Simulation summary

* Rh$_{3}$CuAl$_{4}$ in P4/mmm, no. 123: WC V/N 13.2 A^3/atom